DFT results

r2SCAN gives cubic Co2TaIn (space group Fm-3m) an E_f of -0.14 eV per atom.

r2SCAN predicts that tetragonal ScPd4Au4 (space group I4/mmm) has a σ_abs/V for a small spherical nanoparticle in water at λ = 400–700 nm of 16 μm²/μm³ and a σ_abs/V for a small spherical nanoparticle in water at λ = 700–1350 nm of 5.0 μm²/μm³.

HSE06 gives orthorhombic CuPt2Te4 (space group Cmmm) a calculated band gap including spin-orbit coupling of 0.00 eV.

r2SCAN predicts that tetragonal Ir2TaAl (space group P4/mmm) has an elastic constant C11 of 493 GPa, an elastic constant C12 of 147 GPa, an elastic constant C13 of 188 GPa, an elastic constant C33 of 443 GPa, an elastic constant C44 of 163 GPa and an elastic constant C66 of 112 GPa.